[HSE06-D3(BJ)//r2SCAN+rVV10 with a ωB97M-V cluster correction] Si(100)-(2×1), with one F on each dimer atom, etch step (*Ge)SiF3 + *Ge-F → *Ge + *Ge + SiF4(g) (SiF4 leaving, with a neighbour's F; once the site has reacted with 2 F2; Ge in place of two of the site's Si neighbours), 1.18 nm² cell (remark: r2SCAN+rVV10 missed its lab check on barriers): activation energy barrier = 0.65 eV, reverse activation barrier relative to the adsorbed products = 0.94 eV
[B3LYP-D4/C-PCM] breaking of the In-Sb bond in a cluster model of InSb, In(OH)2(H2O)-SbH2, on reaction with HBr in the aqueous phase, 3 additional explicit water molecules, 1 M preassociated etchant, direct pathway without adduct formation (remark: this method missed its lab check; a lower path may exist; the metal has fewer neighbors than in many solids, so may react far more easily than its film; the metal may hold too few waters; ωB97M-V's barriers on metals are below measured ones): free energy rise between the two structures that determine the ωB97M-V barrier (25 °C) = 143.0 kJ mol⁻¹
[r2SCAN-D4//ωB97X-D3(BJ)] gaseous TeF3, name: tellurium trifluoride (remark: not checked against measurements): vertical ionization potential = 10.47 eV, IE_ad = 8.52 eV, EA (vertical) = 2.48 eV, E(neutral) − E(anion) at the anion's equilibrium geometry = 2.98 eV
[PBE0-D3(BJ) on r2SCAN+rVV10 geometries] As2Se3 in the amorphous state, reaction As-Se + H2O → As-OH + H-Se of one molecule with one As-Se bond, single site chosen for a low-energy TS and product: bond length 2.4 Å, As under attack bound to 3 Se, departing Se bound to 2 As with a bond angle of 86° (remark: not checked against measurements; a learned potential made the glass): energy of the unreacted molecule adjacent to the bond vs. the isolated molecule and guest-free glass = 0.69 eV
[rev-vdW-DF2] cyclo[CH2CH2CH2CHCHCH]* on Ir(211): shortest C–Ir bond length between adsorbate and surface = 2.12 Å, longest C-C bond length in the adsorbate = 1.53 Å
[CCSD(T)//ωB97X-D3(BJ)] the gas-phase ion-pair formation e⁻ + Sn(OH)4 → Sn(OH)3⁺ + OH⁻ + e⁻ (remark: not checked against measurements): thermodynamic energy threshold E_thr at 0 K = 10.13 eV
[ωB97M-V//ωB97X-D3(BJ)] gas-phase dissociation ZnMe2(PH3)⁺ → ZnMe2⁺ + PH3 (remark: not checked against measurements): ΔE_diss(0 K) = 1.04 eV
[RPBE + Boltzmann transport] rock-salt LuS [Fm-3m] (remark: the same calculation in r2SCAN missed its lab check; the phonons aren't converged; the mean free path is too short for Boltzmann transport to be reliable): phonon contribution to the electrical resistivity at 295 K = 34.7 μΩ cm, phonon contribution to the electrical resistivity at 373 K = 43.9 μΩ cm, phonon contribution to the electrical resistivity at 673 K = 77.2 μΩ cm